RhPtPdSn (Pmmm), neutral vacant platinum site (Va_Pt), supercell of 32 atoms by N12 → density of states within about 0.4 eV of the Fermi energy 0.829 states/eV per atom